First-principles data

* TiTaRu₂ (P4/mmm, no. 123), neutral antisite Ru on the Ta sublattice, 32-atom cell, μ_i = μ_i(pure element): DFT (PBE) (remark: doubtful: it includes the strain energy of another functional's geometry) defect formation energy 0.1 eV
* In₃AlAs₄ (Pmm2, no. 25), neutral antisite Al on the In sublattice (site 1 of 2), 32-atom cell, μ_i = μ_i(pure element): PET-OMat-S (machine-learned potential) defect formation energy -0.4 eV
* WSSe (Imm2): PBE+D3(BJ) atomic volume 19 Å³ per atom
* HgSbS3 (P-1), sheet, 1 layer: DFT (LDA) formation enthalpy 0.0 eV per atom
* Zr₂Sn₂S₅Se₃, sheet: SevenNet-0 (machine-learned potential) formation enthalpy -0.9 eV per atom
* MnSbSe₂I (C2/m, no. 12): DFT (PBEsol) computed maximum gap around the Fermi energy 0.350 eV, computed HOMO-LUMO gap 0.350 eV
* Li₄CuAg₃S₄ (I4̄2m, no. 121): PET-OMAD-S (machine-learned potential) bulk modulus B 63 GPa
* 1T-chromium ditelluride (P3̄m1, no. 164): DFT (LDA) density of electronic states g(E) within roughly 0.4 eV on either side of the Fermi level 0.525 states/eV per atom, DOS spin polarization near E_F 47.80 %, largest local spin magnetic moment μ_spin 3.063 Bohr magnetons
* Li₃PSeS₃ (Cm, no. 8): DFT (LDA) shear sound speed (polycrystalline) 2.220 km s⁻¹, θ_D^el 278.4 K
* Al₂GaSe₂S (Cm, no. 8): PBE+D3(BJ) reciprocal of the direction-averaged inverse hole effective mass 0.408 m0
* gallium(III) antimonide (GaSb), (110) film, film thickness ~9 Å: HSE06@PBE computed direct gap E_g,dir 1.316 eV
* CoIr₂(001) (C2/c, no. 15), film thickness 6.5 Å: DFT (r2SCAN) (remark: doubtful: it includes the strain energy of another functional's geometry) surface energy σ 2.1 J m⁻²